Task: estimate the rVV10 result for WMoO6 (Pmc21) (+0.5% uniaxial strain along [010]).
Answer: longest Mo–X distance (X = first-shell neighbor) 2.153 Å and avg. transverse strain ε<sub>T</sub> -0.157 %